Calculations on an In atom occupying a Ga lattice site (In_Ga) in Zr3Ru4Ga intermetallic (space group R-3m) (1 in 4) with HSE06 hybrid DFT yield a substitutional energy of 0.60 eV.

With r2SCAN meta-GGA, we obtain for I substituting for Se (site 1 of 2) in Y8Ge3TeSe4 (space group R-3m) (1 in 8) a substitutional energy of 2.82 eV.

With HSE06 hybrid DFT, we obtain for a Nb atom occupying a Ta lattice site (Nb_Ta) in zirconium tantalum tungsten carbide Zr2TaWC4 (space group P2/m) (1 in 4) a substitutional energy of 0.17 eV.

Calculations on a Ge atom occupying a Ga lattice site (Ge_Ga) in Ni2AuGa intermetallic (space group P4/mmm) (1 in 8) with PET-OMat-S (machine-learned potential) yield a substitutional energy of 0.52 eV.